First-principles data

[PBEsol ΔSCF on HSE06 geometries] orthorhombic-phase (100) Hf0.5Zr0.5O2 on top of a-SiO2, Si atom (bonded to 4 O at 1.60 to 1.63 Å; 2.9 Å from the defect's centre; 4.3 Å into the amorphous SiO2 from the interface) at an O vacancy (charge +2; 1.9 Å into the amorphous SiO2 from the interface) in a stack (remark: atoms' shifts narrowly missed their lab check; one small model of the interface; the alloy is an ordered stand-in; includes a wider rearrangement of the stack; atoms move off their sites; the defect has rebonded away from its first site; the frozen core made Si's shifts 12% too large in test molecules): Si 2p binding energy shift relative to the average inside the defect-free amorphous SiO2 = 0.38 eV, initial-state contribution to the Si 2p core-level shift relative to the mean line position inside defect-free amorphous SiO2 = 0.44 eV, final-state contribution to the Si 2p core-level shift relative to the mean line inside defect-free amorphous SiO2 = -0.06 eV
[DFT (r2SCAN)] additional C atom in a-Ta75Si25, in one cell, at the highest saddle of the easiest endless path, with nearby atoms Ta 2.02, Ta 2.05, Ta 2.11, Ta 2.30, Ta 2.33 Å away (remark: a learned potential made the glass; no mode is imaginary here, as the unstable one also moves the host): lowest of the three normal-mode frequencies of carbon in a rigid host = 385 cm-1, C vibrational frequency (host atoms fixed, middle of three modes) = 408 cm-1, vibrational frequency ν_max of C (highest of 3 modes, fixed host) = 740 cm-1